monoclinic Li₃(TeO₃)(OH) (No. 11) was studied in r²SCAN+rVV10, where its frequency of the highest phonon mode equals 3783 1/cm, its frequency of the highest longitudinal optical (LO) mode at the Γ point equals 3783 1/cm, its average phonon frequency equals 520 1/cm, its Debye temperature from the mean phonon frequency equals 998 K, its largest frequency gap in the phonon band structure equals 2960 1/cm and its zero-point energy equals 96.8 meV atom⁻¹.

Within r²SCAN, hexagonal K₃Si(NO₃)F₆ (No. 194) is found to have a frequency of the highest phonon mode of 1430 1/cm, a frequency of the highest longitudinal optical (LO) mode at the Γ point of 1430 1/cm, an average phonon frequency of 380 1/cm, a Debye temperature from the mean phonon frequency of 729 K, a largest frequency gap in the phonon band structure of 308 1/cm and a zero-point energy of 70.6 meV atom⁻¹.

Within r²SCAN+U, Zn2Mn(PO4)2 (P21/c) is found to have a frequency of the highest phonon mode of 1166 1/cm, a frequency of the highest longitudinal optical (LO) mode at the Γ point of 1166 1/cm, an average phonon frequency of 453 1/cm, a Debye temperature from the mean phonon frequency of 868 K, a largest frequency gap in the phonon band structure of 308 1/cm and a zero-point energy of 84.2 meV atom⁻¹.

Within r²SCAN, YZnAsO (P4/nmm) is found to have a frequency of the highest phonon mode of 580 1/cm, a frequency of the highest longitudinal optical (LO) mode at the Γ point of 560 1/cm, an average phonon frequency of 218 1/cm, a Debye temperature from the mean phonon frequency of 419 K, a largest frequency gap in the phonon band structure of 71 1/cm and a zero-point energy of 40.6 meV atom⁻¹.

In6IrO12 (R-3) was studied in r²SCAN, where its frequency of the highest phonon mode equals 732 1/cm, its average phonon frequency equals 334 1/cm, its Debye temperature from the mean phonon frequency equals 641 K, its largest frequency gap in the phonon band structure equals 30 1/cm, its zero-point energy equals 62.1 meV atom⁻¹ and its isochoric specific heat capacity (298 K) equals 0.347 J/(g K).

beta-CoSn₃ was studied in r²SCAN, where its frequency of the highest phonon mode equals 207 1/cm.

NaNbS2 (P63/mmc) was studied in r²SCAN, where its frequency of the highest phonon mode equals 417 1/cm, its frequency of the highest longitudinal optical (LO) mode at the Γ point equals 417 1/cm, its average phonon frequency equals 247 1/cm, its Debye temperature from the mean phonon frequency equals 474 K, its largest frequency gap in the phonon band structure equals 0 1/cm and its zero-point energy equals 46.0 meV atom⁻¹.

Within r²SCAN+rVV10, trigonal YH₂Br (No. 164) is found to have a frequency of the highest phonon mode of 1325 1/cm, a frequency of the highest longitudinal optical (LO) mode at the Γ point of 1325 1/cm, an average phonon frequency of 573 1/cm, a Debye temperature from the mean phonon frequency of 1100 K, a largest frequency gap in the phonon band structure of 205 1/cm and a zero-point energy of 106.6 meV atom⁻¹.

trigonal EuFeTeO₆ (No. 163) was studied in r²SCAN+U (remark: may be too low, without LO-TO splitting), where its frequency of the highest phonon mode equals 705 1/cm.

Within r²SCAN+rVV10, rhombohedral RbSmS₂ (No. 166) is found to have a frequency of the highest phonon mode of 289 1/cm, a frequency of the highest longitudinal optical (LO) mode at the Γ point of 289 1/cm, an average phonon frequency of 156 1/cm, a Debye temperature from the mean phonon frequency of 298 K, a largest frequency gap in the phonon band structure of 24 1/cm and a zero-point energy of 28.9 meV atom⁻¹.

Within r²SCAN+rVV10, trigonal SrMg₂Bi₂ (No. 164) is found to have a frequency of the highest phonon mode of 266 1/cm, a frequency of the highest longitudinal optical (LO) mode at the Γ point of 247 1/cm, an average phonon frequency of 131 1/cm, a Debye temperature from the mean phonon frequency of 251 K, a largest frequency gap in the phonon band structure of 44 1/cm and a zero-point energy of 24.3 meV atom⁻¹.

orthorhombic C₄H₆N₄O₂ (No. 63) was studied in r²SCAN+rVV10, where its frequency of the highest phonon mode equals 3347 1/cm and its frequency of the highest longitudinal optical (LO) mode at the Γ point equals 3338 1/cm.

CsLi2(OH)3 (P21/m) was studied in r²SCAN, where its frequency of the highest phonon mode equals 3823 1/cm, its frequency of the highest longitudinal optical (LO) mode at the Γ point equals 3823 1/cm, its average phonon frequency equals 748 1/cm, its Debye temperature from the mean phonon frequency equals 1436 K, its largest frequency gap in the phonon band structure equals 2811 1/cm and its zero-point energy equals 139.2 meV atom⁻¹.

tetragonal Nb₃B₂ (No. 127) was studied in r²SCAN, where its frequency of the highest phonon mode equals 648 1/cm, its average phonon frequency equals 345 1/cm, its Debye temperature from the mean phonon frequency equals 661 K, its largest frequency gap in the phonon band structure equals 173 1/cm, its zero-point energy equals 64.1 meV atom⁻¹ and its isochoric specific heat capacity (298 K) equals 0.325 J/(g K).

Within r²SCAN, cubic scandium sesquioxide (No. 206) is found to have a frequency of the highest phonon mode of 719 1/cm, a frequency of the highest longitudinal optical (LO) mode at the Γ point of 719 1/cm, an average phonon frequency of 378 1/cm, a Debye temperature from the mean phonon frequency of 726 K, a largest frequency gap in the phonon band structure of 25 1/cm and a zero-point energy of 70.4 meV atom⁻¹.

Sr6Co(CN2)2N3 (P21212) was studied in r²SCAN, where its frequency of the highest phonon mode equals 2063 1/cm, its frequency of the highest longitudinal optical (LO) mode at the Γ point equals 2063 1/cm, its average phonon frequency equals 368 1/cm, its Debye temperature from the mean phonon frequency equals 707 K, its largest frequency gap in the phonon band structure equals 728 1/cm and its zero-point energy equals 68.5 meV atom⁻¹.

Within r²SCAN+rVV10, BaCuInSe3 (Cmcm) (remark: may be too low, without LO-TO splitting) is found to have a frequency of the highest phonon mode of 193 1/cm.

Within r²SCAN+rVV10, hexagonal WMoTe₃Se (No. 187) is found to have a frequency of the highest phonon mode of 296 1/cm, an average phonon frequency of 162 1/cm, a Debye temperature from the mean phonon frequency of 311 K, a largest frequency gap in the phonon band structure of 0 1/cm, a zero-point energy of 30.2 meV atom⁻¹ and an isochoric specific heat capacity (298 K) of 0.190 J/(g K).

orthorhombic Ba₂GaSbS₅ (No. 62) was studied in r²SCAN+rVV10, where its frequency of the highest phonon mode equals 398 1/cm, its frequency of the highest longitudinal optical (LO) mode at the Γ point equals 398 1/cm, its average phonon frequency equals 173 1/cm, its Debye temperature from the mean phonon frequency equals 332 K, its largest frequency gap in the phonon band structure equals 19 1/cm and its zero-point energy equals 32.1 meV atom⁻¹.

hexagonal Y₃CuSnS₇ (No. 173) was studied in r²SCAN, where its frequency of the highest phonon mode equals 397 1/cm, its frequency of the highest longitudinal optical (LO) mode at the Γ point equals 397 1/cm, its average phonon frequency equals 198 1/cm, its Debye temperature from the mean phonon frequency equals 380 K, its largest frequency gap in the phonon band structure equals 15 1/cm and its zero-point energy equals 36.8 meV atom⁻¹.

YNiIn2 (Cmcm) was studied in r²SCAN, where its frequency of the highest phonon mode equals 201 1/cm, its average phonon frequency equals 130 1/cm, its Debye temperature from the mean phonon frequency equals 249 K, its largest frequency gap in the phonon band structure equals 0 1/cm, its zero-point energy equals 24.2 meV atom⁻¹ and its isochoric specific heat capacity (298 K) equals 0.255 J/(g K).

Within r²SCAN+rVV10, Ag2Sn3Te4 (C2/m) (remark: may be too low, without LO-TO splitting) is found to have a frequency of the highest phonon mode of 142 1/cm.

Within r²SCAN+U, orthorhombic nickel(II) molybdate (NiMoO₄) (No. 63) is found to have a frequency of the highest phonon mode of 988 1/cm, a frequency of the highest longitudinal optical (LO) mode at the Γ point of 988 1/cm, an average phonon frequency of 389 1/cm, a Debye temperature from the mean phonon frequency of 746 K, a largest frequency gap in the phonon band structure of 272 1/cm and a zero-point energy of 72.3 meV atom⁻¹.

hexagonal HfV₄S₈ (No. 194) was studied in r²SCAN, where its frequency of the highest phonon mode equals 446 1/cm, its average phonon frequency equals 265 1/cm, its Debye temperature from the mean phonon frequency equals 509 K, its largest frequency gap in the phonon band structure equals 0 1/cm, its zero-point energy equals 49.3 meV atom⁻¹ and its isochoric specific heat capacity (298 K) equals 0.438 J/(g K).